CF4 adsorbed on a free sheet of graphene, coverage 0.77 per nm², intact by r²SCAN+rVV10 => slab deformation energy 0.00 eV, adsorbate distortion energy 0.00 eV, interaction energy of adsorbate and substrate frozen in their adsorbed geometries -0.22 eV, dispersion component of the adsorption energy from the nonlocal correlation functional -0.15 eV, zero-point energy change upon adsorption (ΔZPE) 0.01 eV, highest-frequency harmonic mode of the adsorbate 1239 cm-1
adlayer of acac on Ni/Si-terminated NiSi(010) (axes b < a < c), 1.16 nm² cell, acac: acetylacetonate by optB88-vdW//rev-vdW-DF2 (remark: not checked against measurements) => adlayer energy of formation normalized per adsorbate, 0.9 adsorbates per nm², reference gases CH4, H2O and H2 2.39 eV, adlayer energy of formation normalized per adsorbate, 1.7 adsorbates per nm², reference gases CH4, H2O and H2 2.49 eV, adlayer energy of formation normalized per adsorbate, 2.6 adsorbates per nm², reference gases CH4, H2O and H2 3.07 eV, adlayer energy of formation normalized per adsorbate, 3.5 adsorbates per nm², reference gases CH4, H2O and H2 3.64 eV, adlayer energy of formation normalized per adsorbate, 4.3 adsorbates per nm², reference gases CH4, H2O and H2 4.01 eV
Ru(chd) adsorbed on Ru(10-11), chd: 1,3-cyclohexadiene by optB88-vdW//rev-vdW-DF2 (remark: the same calculation in rev-vdW-DF2 missed its lab check) => formation energy referenced to solid Ru and gas-phase CH4 and H2 4.79 eV
amorphous InGaZnO4 (cooled at 3 K/ps), Zn atom (bonded to 5 O; 2.84 Å from the defect) at interstitial H (charge -1; as H on metal; nearest metals Zn at 1.6 Å, Ga at 2.0 Å, Zn at 2.2 Å, Zn at 2.8 Å and Ga at 2.9 Å) by HSE06 on r²SCAN geometries (remark: such values missed their lab check; a learned potential made the glass; usually not the lowest form at this charge) => C_Q(⁶⁷Zn) 17.2 MHz